Simulation summary

1. CH2NH adsorbed on Mo(110): rev-vdW-DF2 d(C_ads–Mo_surf), shortest 2.29 angstrom, d(H_ads–Mo_surf), shortest 2.05 angstrom, d(N_ads–Mo_surf), shortest 2.11 angstrom, longest C-H bond length in the adsorbate 1.16 angstrom, d(C–N) in the adsorbate 1.46 angstrom, d(N–H) in the adsorbate 1.02 angstrom
2. surface-bound CH₂CHC on (001)-oriented, Mo/N-terminated beta-phase Mo₂N: rev-vdW-DF2 (remark: the program warned about an electronic state) d(C_ads–Mo_surf), shortest 2.12 angstrom, longest C-C bond length in the adsorbate 1.44 angstrom, longest C-H bond length in the adsorbate 1.12 angstrom